First-principles data

formula, case, functional, highest occupied level relative to vacuum on the atom side [eV], energy of the lowest unoccupied state referenced to the atom-side vacuum level [eV]
"Cu/1T-SnS2 monolayer with one upper-face S monovacancy (one Cu atom, no substrate)", "deposited from above, final relaxed position, 47 atoms in the periodic sheet", HSE06+rVV10 on r2SCAN+rVV10 geometries, -6.00, -5.29